First-principles data

amorphous In-Ga-Zn oxide (In:Ga:Zn = 3:2:1), O atom (of a hydroxyl; neighbours Ga at 1.88 Å (which has 5 O), In at 2.42 Å (5 O); H at 0.972 Å; 0.97 Å from the defect) at interstitial H (charge -1; as a hydroxyl; nearest metals Ga at 2.4 Å, In at 2.8 Å, In at 2.9 Å, In at 3.1 Å and Ga at 3.1 Å) | r²SCAN (remark: not checked against measurements; a learned potential made the glass; metals trap two of the electrons, and in HSE06 such forms are almost never as stable as charge +1; includes a lasting rearrangement of the glass; without the cell's charged background, about 0.2 eV higher per unit of positive charge; with the core hole its sign may differ) | initial-state O 1s binding-energy shift (relative to its element's mean in the defect-free film): 0.22 eV | initial-state O 1s binding-energy shift (relative to the same atom without the defect): 0.82 eV
gas-phase reaction Al(iPr)Cl2 → AlHCl2 + propene | PBE0-D3(BJ) (remark: the same calculation in ωB97M-V missed its lab check) | activation enthalpy at 298 K (one step): 140.9 kJ/mol | activation entropy at 298 K and 1 bar (one step): -14 J/(mol K)
gas-phase dissociative electron attachment e⁻ + SeH(iPr) → SeH + iPr⁻ | B2GP-PLYP-D3(BJ)//ωB97X-D3(BJ) (remark: not checked against measurements) | thermochemical threshold energy at 0 K: 2.87 eV
polar orthorhombic (Pca21) HfO2 with Gd on 6.25% of the cation sites and compensating vacancies on 1.56% of the O sites, coherently strained (001) film, 0% biaxial, disorder represented by one Hf30Gd2O63 quasirandom cell, single ferroelectric domain, 1-axis long, 3-axis parallel to the fluorite-referenced polarization | r²SCAN (remark: not checked against measurements) | piezoelectric constant d33,f of a clamped film (along its normal): -3.32 pm/V
elementary step *SiH2N(C(CH3)(NCH(CH3)2))(CH(CH3)2) → *iPr-amd + *SiH2 on NiSi(111) (Ni/Si-terminated), iPr-amd: N,N'-diisopropylacetamidinate | r2SCAN+rVV10//rev-vdW-DF2 (remark: the same calculation in rev-vdW-DF2 missed its lab check) | activation barrier from the adsorbed reactant: 0.72 eV
methyl-functionalized amorphous SiO2 (model of SiOCH) with 2.8 Si-CH3/nm² and 1.4 OH/nm², reaction O-H* + Ru(dmpd)2 → O-Ru(dmpd)* + Hdmpd (Ru(dmpd)2 = bis(2,4-dimethylpentadienyl)ruthenium), 1.45 nm² supercell | HSE06-D3(BJ)//r2SCAN+rVV10 (remark: not checked against measurements; one patch of a glass that a learned potential made; the slab may have a lower form) | reaction energy (from the separated reactants to the adsorbed products): -0.53 eV | reaction energy (from the separated reactants to the separated products): 0.87 eV | desorption energy of the gaseous product: 1.39 eV
substitutional N at the O site in amorphous InGaZnO4, oxygen site, original nearest neighbors: Ga 2.02 Å, In 2.11 Å, In 2.16 Å, In 2.29 Å | DD-PBE0 (remark: a learned potential made the glass; not checked against measurements, and a related check on crystals missed; a single hole may be bound too weakly; one site in one model) | transition level below conduction band (0/-1): 1.55 eV | transition level above valence band (0/-1): 2.05 eV
Si3Ge (space group P-4m2) in which C replaces 3.12% of the Ge atoms (3.8×10²⁰ cm⁻³), periodically doped ordered alloy, neutral impurities, r2SCAN cell parameters from before doping, excluding SOC | r²SCAN (remark: not checked against measurements) | band velocity relative to the undoped band's (corrected for the array's band folding, conduction band, at the level that one electron per dopant would reach): 0.98 | spectral weight kept by the unfolded band (conduction band, at the level that one electron per dopant would reach): 91 % | share of the band on C (conduction band, at the level that one electron per dopant would reach): 2.5 % | share of the band on the replaced atom before doping (conduction band, at the level that one electron per dopant would reach): 1.3 %
Si/W(110) adlayer system with atomic Si, surface cell area 1.14 nm² | r2SCAN+rVV10//rev-vdW-DF2 (remark: lies above a mixture of thinner and denser layers in rev-vdW-DF2) | mean formation energy per adsorbate (7.9 per nm², against SiH4(g) and H2(g)): -1.22 eV
monoclinic ZrO2(010) between TiN(001) electrodes with 5.5 more O per nm², O atom (bonded to 1 Ti at 1.77 Å and 1 Zr at 1.99 Å with an angle of 143°; 3.9 Å from the defect's centre; 1.8 Å into the monoclinic ZrO2(010) from the electrode's outer plane) at Al on Zr's site (3.4 Å into the monoclinic ZrO2(010) from the electrode's outer plane) in a stack | LAK ΔSCF on r2SCAN geometries (remark: atoms' shifts narrowly missed their lab check; one small model of the interface; includes a wider rearrangement of the stack; atoms move off their sites) | core-level O 1s binding-energy shift (relative to the same atom without the defect): -0.66 eV
non-crystalline SiO2 layer over a non-crystalline InGaZnO4 underlayer, In atom (bonded to 4 O at 1.95 to 2.19 Å; 3.0 Å from the defect's centre; 0.4 Å into the amorphous SiO2 from the interface) at an O vacancy with added F (charge +1; 1.3 Å into the amorphous InGaZnO4 from the interface) in a stack | HSE06 ΔSCF (remark: atoms' shifts narrowly missed their lab check; one small model of the interface; includes a wider rearrangement of the stack; includes this model's interface dipole) | core-level In 3d binding-energy shift (relative to the mean line inside the amorphous InGaZnO4 without the defect): 0.97 eV
gaseous Ti(NH2)2, name: diamidotitanium | B2GP-PLYP-D3(BJ)//ωB97X-D3(BJ) (remark: not checked against measurements) | vertical ionization energy: 6.46 eV | adiabatic ionization energy: 6.34 eV
InAs, interstitial Zn (Zn(i)), at the chemical-potential limit giving the lowest formation energy, Δμ(Zn) = 0 eV (elemental reference) | r2SCAN+rVV10 with HSE06 band edges (remark: a lower state may be missing; not checked against measurements) | formation energy with Fermi level at valence band top (charge +2): 0.29 eV | formation energy with Fermi level in mid gap: 0.72 eV
Si, interstitial O neighboring Al at a substitutional site (O(i)–Al(Si)), charge 0, spin 1/2, about Cs symmetry, nucleus: Si with 4 Si at 2.31 to 2.36 Å, 2.31 Å from the atom with the most spin | HSE (remark: this charge is never the stable one; probably depends on the cell's size; sensitive to the k-mesh; rough, as it's sensitive to the k-mesh; the isotropic part lacks core polarization) | principal ²⁹Si hyperfine value (smallest in size): 1.54 MHz | principal ²⁹Si hyperfine value (middle in size): 3.23 MHz | principal ²⁹Si hyperfine value (largest in size): -13.5 MHz
the gas-phase reaction MoOF4 + cyclo[NHSiH2NHSiH2] → Mo(cyclo[NSiH2NHSiH2])(OH)F4, second reactant: a molecular model of a silazane ring of two Si; surface modeled: silicon nitride | PW6B95-D3(BJ)//ωB97X-D3(BJ) (ωB97X-V for some structures) (remark: not checked against measurements; a structure keeps a stray imaginary mode) | reaction enthalpy at 298 K: 27.0 kJ/mol
CuAl (C2/m, monoclinic), hydrogen displaced off-center from the copper lattice site, Cu 2a site, β = 125° | r2SCAN + defect scattering theory (remark: not checked against measurements) | residual resistivity in the dilute limit (averaged over directions): 5.60 μΩ cm per at.% | residual resistivity in the dilute limit (along a): 6.45 μΩ cm per at.% | residual resistivity in the dilute limit (along b): 4.81 μΩ cm per at.% | residual resistivity in the dilute limit (along c): 5.51 μΩ cm per at.%